Simulation summary

When FeScF6 (Fm-3m, no. 225) is calculated with r²SCAN+U, the computed VBM–CBM gap is 4.36 eV.